| compound | space group | functional | average Hf-site bond length (3 nearest neighbors) [angstrom] |
|---|---|---|---|
| HfSi3C2Ge2 | Pm | r²SCAN | 2.190 |